Computed values

PBEsol run on orthorhombic ordered Ge0.125Si0.875 (space group Amm2), +0.5% biaxial strain in the (100) plane finished: effective mass of electrons = 0.31 m0
r2SCAN run on wurtzite boron monophosphide finished: effective mass of electrons = 0.34 m0; vs experiment: BP (zincblende, F-43m): electron mass = 0.67 m_e (300 K)
PBE run on tetragonal ordered MgS0.4Se0.6 (space group I-4m2) finished: effective mass of electrons = 0.22 m0
PBEsol+D3(BJ) run on monoclinic ordered Ge1.5Si1.5N4 (space group C2), +1% uniaxial strain along [100], other dimensions held finished: effective mass of electrons = 0.37 m0
PBE run on orthorhombic ordered Ge0.5Si0.5O2 (space group C2221), on the lattice of SnSiO4 finished: effective mass of electrons = 0.55 m0
r²SCAN+D3(BJ) run on trigonal elemental sulfur (space group P3221), -0.75% biaxial strain in the (0001) plane finished: effective mass of electrons = 0.61 m0
optB88-vdW run on monoclinic HfSn3O8 (space group P2), on the lattice of HfTi3O8 finished: effective mass of electrons = 0.32 m0
rev-vdW-DF2 run on Ga2B2N3P (space group Pmm2), at 2 GPa finished: effective mass of electrons = 0.39 m0
PBEsol run on marcasite-type ruthenium diphosphide (space group Pnnm), +3% uniaxial strain along [100] (remark: doubtful: the gap is so narrow that the bands may be inverted) finished: effective mass of electrons = 0.58 m0
PBE run on moly disulfide, nanosheet, +3% biaxial strain in its plane finished: effective mass of electrons = 0.39 m0
WC run on cubic CaZrO3 (space group Pm-3m) finished: effective mass of electrons = 0.50 m0
PBEsol run on monoclinic ordered Y3In0.5Al0.5N4 (space group C2/m) (remark: doubtful) finished: effective mass of electrons = 0.30 m0